Simulation summary

| Compound | Symmetry | Theory | Result |
|---|---|---|---|
| C5H18CeClO10 | P-1 | r²SCAN+rVV10 | number of 2p electrons per carbon atom in filled states 2.4; carbon 2p band centre (filled states only, valence band top at zero) -7.12 eV; number of 2p electrons per oxygen atom in filled states 4.8; oxygen 2p band centre (filled states only, valence band top at zero) -6.39 eV; number of 3p electrons per chlorine atom in filled states 5.6; chlorine 3p band centre (filled states only, valence band top at zero) -4.04 eV |
| La3AuN | Ima2 | r²SCAN+rVV10 | number of 2p electrons per nitrogen atom in filled states 3.9; band center ε_2p − EF of occupied N states -3.04 eV |
| cesium palladium hydride CsPdH₂ | Cmcm | r²SCAN | number of 5p electrons per cesium atom in filled states 6.0; band center ε_5p − EF of occupied Cs states -10.57 eV; number of 4d electrons per palladium atom in filled states 9.4; band center ε_4d − EF of occupied Pd states -3.21 eV; number of 1s electrons per hydrogen atom in filled states 1.3; band center ε_1s − EF of occupied H states -5.48 eV |
| NaErP2S6 | P-1 | r²SCAN | number of 5d electrons per erbium atom in filled states 1.7; number of 3p electrons per phosphorus atom in filled states 2.9; number of 3p electrons per sulfur atom in filled states 4.6; sulfur 3p band centre (filled states only, valence band top at zero) -2.24 eV |
| Sr-Cu-Ga-Al compound Sr₂Cu₃GaAl₄ | P4̄m2 | r²SCAN | number of 3p electrons per aluminum atom in filled states 2.5; band center ε_3p − EF of occupied Al states -2.46 eV |
| Cu₄BaSeS₂ | P4/mmm | r²SCAN | number of 5p electrons per barium atom in filled states 6.0; barium 5p band centre (filled states only, valence band top at zero) -14.26 eV; number of 3d electrons per copper atom in filled states 9.8; copper 3d band centre (filled states only, valence band top at zero) -2.55 eV; number of 4p electrons per selenium atom in filled states 5.0; selenium 4p band centre (filled states only, valence band top at zero) -4.34 eV |
| C₁₅H₁₇NO₂S | P2₁ | r²SCAN+rVV10 | number of 2p electrons per nitrogen atom in filled states 3.9; nitrogen 2p band centre (filled states only, valence band top at zero) -4.62 eV; number of 3p electrons per sulfur atom in filled states 1.5; sulfur 3p band centre (filled states only, valence band top at zero) -7.09 eV |
| Al₂GeS₄ | Cccm | r²SCAN | number of 3p electrons per aluminum atom in filled states 1.6; number of 4s electrons per germanium atom in filled states 2.0; germanium 4s band centre (filled states only, valence band top at zero) -6.35 eV; number of 4p electrons per germanium atom in filled states 1.5; number of 3p electrons per sulfur atom in filled states 4.7; sulfur 3p band centre (filled states only, valence band top at zero) -2.19 eV |
| rubidium potassium iodide Rb₅KI₆ | C2/m | r²SCAN+rVV10 | number of 4p electrons per rubidium atom in filled states 6.0; rubidium 4p band centre (filled states only, valence band top at zero) -9.37 eV; number of 3p electrons per potassium atom in filled states 6.0; potassium 3p band centre (filled states only, valence band top at zero) -12.28 eV; number of 5p electrons per iodine atom in filled states 5.8; iodine 5p band centre (filled states only, valence band top at zero) -0.47 eV |
| technetium nickel phosphide Tc₃NiP₄ | Pm | r²SCAN | number of 4d electrons per technetium atom in filled states 6.2; band center ε_4d − EF of occupied Tc states -3.19 eV; number of 3d electrons per nickel atom in filled states 8.8; band center ε_3d − EF of occupied Ni states -2.69 eV; number of 3p electrons per phosphorus atom in filled states 3.4; band center ε_3p − EF of occupied P states -5.14 eV |
| Ca(OH)2 | P-3m1 | r²SCAN+rVV10 | number of 2p electrons per oxygen atom in filled states 5.2; oxygen 2p band centre (filled states only, valence band top at zero) -1.74 eV; number of 1s electrons per hydrogen atom in filled states 0.3; hydrogen 1s band centre (filled states only, valence band top at zero) -4.60 eV |
| C8H20Cl3NPd | C2/m | r²SCAN+rVV10 | number of 2p electrons per nitrogen atom in filled states 2.8; nitrogen 2p band centre (filled states only, valence band top at zero) -6.47 eV; number of 1s electrons per hydrogen atom in filled states 0.7; hydrogen 1s band centre (filled states only, valence band top at zero) -5.00 eV; number of 4d electrons per palladium atom in filled states 8.8; palladium 4d band centre (filled states only, valence band top at zero) -1.52 eV |
| Cr5P3 | I4/mcm | r²SCAN | number of 3d electrons per chromium atom in filled states 5.3; band center ε_3d − EF of occupied Cr states -2.42 eV; number of 3p electrons per phosphorus atom in filled states 3.6; band center ε_3p − EF of occupied P states -5.34 eV |
| CsNbO(P2O7) | P21/c | r²SCAN | number of 5p electrons per cesium atom in filled states 6.0; cesium 5p band centre (filled states only, valence band top at zero) -5.29 eV; number of 4d electrons per niobium atom in filled states 2.6; niobium 4d band centre (filled states only, valence band top at zero) -3.44 eV; number of 3p electrons per phosphorus atom in filled states 1.1; phosphorus 3p band centre (filled states only, valence band top at zero) -5.14 eV |
| CdAg₂I₂Br₂ | Pmn2₁ | r²SCAN+rVV10 | number of 4p electrons per bromine atom in filled states 5.6; bromine 4p band centre (filled states only, valence band top at zero) -2.63 eV |
| yttrium iron telluride Y₃FeTe | P2₁/m | r²SCAN+rVV10 | number of 5p electrons per tellurium atom in filled states 4.5; band center ε_5p − EF of occupied Te states -4.27 eV |
| Ni-Zn-Ga compound Ni₃Zn₂Ga | P3̄m1 | r²SCAN | number of 3d electrons per nickel atom in filled states 9.0; band center ε_3d − EF of occupied Ni states -1.96 eV; number of 3d electrons per zinc atom in filled states 10; band center ε_3d − EF of occupied Zn states -7.57 eV; number of 4s electrons per gallium atom in filled states 1.3; band center ε_4s − EF of occupied Ga states -7.70 eV |
| La2InRhO6 | P21/c | r²SCAN | number of 5p electrons per indium atom in filled states 0.7; indium 5p band centre (filled states only, valence band top at zero) -4.62 eV; number of 4d electrons per rhodium atom in filled states 7.3; rhodium 4d band centre (filled states only, valence band top at zero) -2.21 eV; number of 2p electrons per oxygen atom in filled states 4.8; oxygen 2p band centre (filled states only, valence band top at zero) -3.38 eV |
| rhodium platinum germanide Rh₃PtGe₂ | Pmc2₁ | r²SCAN | number of 4p electrons per germanium atom in filled states 2.6; band center ε_4p − EF of occupied Ge states -4.70 eV |
| RaBOF₃ | P2₁/c | r²SCAN | number of 2p electrons per boron atom in filled states 0.9; boron 2p band centre (filled states only, valence band top at zero) -5.26 eV; number of 2p electrons per oxygen atom in filled states 5.0; oxygen 2p band centre (filled states only, valence band top at zero) -2.10 eV; number of 2p electrons per fluorine atom in filled states 5.7; fluorine 2p band centre (filled states only, valence band top at zero) -2.57 eV |
| Sc2HfNiIr2Al3 | Amm2 | r²SCAN | number of 5d electrons per iridium atom in filled states 8.1; band center ε_5d − EF of occupied Ir states -3.07 eV; number of 3p electrons per aluminum atom in filled states 2.4; band center ε_3p − EF of occupied Al states -3.25 eV |
| KSbO3-type Ru₃Bi₃O₁₁ | - | r²SCAN | number of 6s electrons per bismuth atom in filled states 1.8; band center ε_6s − EF of occupied Bi states -9.59 eV; number of 6p electrons per bismuth atom in filled states 1.3; band center ε_6p − EF of occupied Bi states -4.99 eV; number of 4d electrons per ruthenium atom in filled states 5.9; band center ε_4d − EF of occupied Ru states -4.01 eV |
| rubidium lithium oxide RbLiO | Pnma | r²SCAN | number of 4p electrons per rubidium atom in filled states 5.9; rubidium 4p band centre (filled states only, valence band top at zero) -10.70 eV; number of 2p electrons per oxygen atom in filled states 5.5; oxygen 2p band centre (filled states only, valence band top at zero) -0.65 eV |
| Fe₃TiV₂P₆O₂₄ | P1 | r²SCAN+U | number of 3p electrons per phosphorus atom in filled states 1.0; phosphorus 3p band centre (filled states only, valence band top at zero) -7.24 eV; number of 2p electrons per oxygen atom in filled states 5.1; oxygen 2p band centre (filled states only, valence band top at zero) -5.01 eV |